{"formula": "Mg3Zn5O8", "sg": "#156", "xc": "PBE+D3(BJ)", "electron effective mass [m_0]": 0.26}
{"formula": "Cd4SSe2Te", "sg": "#25", "xc": "DFT (PBEsol)", "electron effective mass [m_0]": 0.05}
{"formula": "Hf3ZrO8", "sg": "#111", "case": "-2.25% biaxial strain in the (001) plane, other dimensions held", "xc": "DFT (PBE)", "electron effective mass [m_0]": 1.02}
{"formula": "Sb4S4BrI3", "sg": "Pm", "case": "+1% uniaxial strain along [001], other dimensions held", "xc": "PBE+D3", "electron effective mass [m_0]": 0.34}